Task: estimate the LDA on r2SCAN+rVV10 geometries result for a freestanding (10$\bar{1}$0)-oriented α-Al$_2$O$_3$ (corundum structure, R$\bar{3}$c) film 8 cation layers thick (indexed on a 4.8 × 4.8 × 13.0 Å cell, 2×1 cell, bare, doped with 1 Y for Al per 123 Å² cell, dopants in the outermost cation layer) (remark: not checked against measurements).
Answer: solution energy (taking up bixbyite Y2O3 and giving off corundum) -0.481 eV per Y and change on doping in the vacuum-level step (face near the dopants minus far face) -0.44 eV